Computed values

crystal & symmetry & theory & remark & energy of formation [eV per atom] \\
\hline
silver bismuth selenide (Ag$_{3}$BiSe$_{4}$) & I$\bar{4}$2m & r²SCAN & - & -0.11 \\
Cd3 Hg3 S4 Te2 & P3m1 & OFR2 & - & -0.39 \\
Rb2PdF3Br & Amm2 & r²SCAN & - & -2.15 \\
Al1 As1 P1 Y1 & Cc & PET-OMat-S (machine-learned potential) & - & -0.87 \\
intermetallic AgIn$_{5}$ & P4/mmm & vdW-DF3-opt2 & - & 0.01 \\
intermetallic Ti$_{3}$Fe$_{6}$InGa$_{2}$ & Immm & GGA-PBEsol & - & -0.32 \\
intermetallic Ti$_{2}$Ta$_{3}$ & R$\bar{3}$m & HSE & doubtful: it includes the strain energy of another functional's geometry & 0.10 \\
magnesium cobalt boride (MgCo$_{2}$B$_{2}$) & I4/mmm & HSE & doubtful: it includes the strain energy of another functional's geometry & -0.06 \\